compound; space group; functional; lightness (L*); CIELAB red-green coordinate a*; yellowness (b*); CIE 1976 a,b chroma
IrNbTa₂; No. 225; r²SCAN; 84; 3; 3; 4
AuSnV₂; No. 139; r²SCAN; 77; 1; -1; 1
AgIn4Bi; C2/m; r²SCAN; 92; 0.00; 1; 1
GdPo; P-6m2; r2SCAN+rVV10; 66; -3; 1; 3
Chevrel phase CaMo₆Se₈; -; r²SCAN; 71; -6; 3; 6
Au₂Ca₂In; No. 71; r²SCAN; 87; -1; 8; 8
AlCu₆Y₂; No. 164; r²SCAN; 86; -1; 13; 13
InPtSc; No. 189; r²SCAN; 80; -2; 9; 9